DFT results

We ran DFT (PBEsol) on ordered HgS0.8Se0.2 [Cm, #8] and found that its lowest optical phonon at the zone centre (negative if imaginary) is 21.80 cm⁻¹.
When LuZn3InO6 [R3m] is calculated with SevenNet-l3i5+D3(BJ) (machine-learned potential), the lowest optical phonon at the zone centre (negative if imaginary) is 45.58 cm⁻¹.